First-principles data

We ran r2SCAN on a self-localized hole in SnBe2GeP4 (space group I-4) (remark: no self-trapped carrier was found) and found that its trapping energy is 0.00 eV.